r2SCAN gives Sb substituting for Te (site 2 of 4) in Hg8SeTe7 (P-42m) (1 in 14) an energy of substitution of 0.90 eV. HSE06 gives a Pd(Y) center (site 1 of 2) in cubic Y2O3 (1 in 16) (remark: doubtful: it includes the strain energy of another functional's geometry) an energy of substitution of 9.37 eV. HSE06 gives a Pb(In) center (site 3 of 3) in monoclinic AlIn6P7 (C2) (1 in 12) (remark: doubtful: it includes the strain energy of another functional's geometry) an energy of substitution of 1.82 eV. HSE06 predicts that Sn substituting for Ti (next to 5 C and 1 N) in TiNbCN (C2/m) (1 in 12) (remark: doubtful: it includes the strain energy of another functional's geometry) has an energy of substitution of 6.85 eV.